First-principles data

HSE06 gives interstitial C near the interface of SiO2 on the polar faces of 4H-SiC (4.2 Å into the 4H-SiC from interface 1, the Si face, (0001), of 4H-SiC against SiO2, bonded to 1 C + 2 Si at charge +2, bonded to 1 C + 3 Si at charge -2) (remark: one site in one model) a net spin moment, q = +1 of 1 μ_B, a distance from the C atom to its nearest bonded neighbour, C, charge state +1 of 1.307 Å, an IAO charge of the C atom, charge state +1 of -0.53 e and a max. Hirshfeld spin per atom (C, q = +1) of 0.46 μ_B.
HSE06 gives an O vacancy with added S near the interface of amorphous SiO2 on amorphous InGaZnO4 (model 2) (2.3 Å into the amorphous InGaZnO4 from interface 1) (remark: one site in one model) a net spin moment, q = +1 of 1 μ_B, a shortest interatomic distance from the S atom to a bonded neighbour, Ga, charge state +1 of 2.32 Å, an IAO charge of the S atom, charge state +1 of -0.26 e and a max. Hirshfeld spin per atom (S, q = +1) of 0.45 μ_B.